Calculated properties

Task: estimate the PET-OMat-S (machine-learned potential) result for Nb₃Sb₂Ta₃ (space group R-3) (SL with (m, n) = (2, 2)).
Answer: K_0 165 GPa

Task: estimate the GGA-PBE result for AgLi₂Mg (space group P4/mmm) (SL with (m, n) = (1, 1)).
Answer: K_0 33 GPa

Q: What does PET-MAD-S 1.6 (machine-learned potential) give for tetragonal Si₂W (space group I4/mmm)?
A: The K_0 is 204 GPa.
In the lab, it shows a bulk modulus of 222 GPa.

Q: What does r2SCAN+rVV10 give for α-BeCl₂?
A: The K_0 is 14 GPa.

Task: estimate the PBE+D3(BJ) result for BeBr₂ (space group Ibam).
Answer: K_0 11 GPa

Q: What does MACE-MPA-0+D3(BJ) (machine-learned potential) give for AlGaP2 (space group P-4m2) (2 + 2 superlattice)?
A: The K_0 is 93 GPa.

Q: What does MACE-MPA-0+D3(BJ) (machine-learned potential) give for GeS₄Si (space group Pbcm) (SL with (m, n) = (2, 2))?
A: The K_0 is 21 GPa.

Task: estimate the SevenNet-l3i5 (machine-learned potential) result for AuLiMg₂ (space group P-3m1) (SL with (m, n) = (3, 3)).
Answer: K_0 44 GPa

Task: estimate the PET-MAD-S 1.6 (machine-learned potential) result for AsIn₄PSb₂ (space group P222) (SL with (m, n) = (3, 3)).
Answer: K_0 51 GPa

Task: estimate the MACE-MPA-0 (machine-learned potential) result for O₄ScTa (space group Cmmm).
Answer: K_0 187 GPa

Q: What does PET-MAD-S 1.6+D3(BJ) (machine-learned potential) give for GeS₂Se₂Zn₂ (space group P-42m) (SL with (m, n) = (2, 2))?
A: The K_0 is 46 GPa.

Task: estimate the PET-MAD-S 1.6 (machine-learned potential) result for Mg₂S₂SeTeZn₂ (space group Pm) (SL with (m, n) = (1, 1)).
Answer: K_0 55 GPa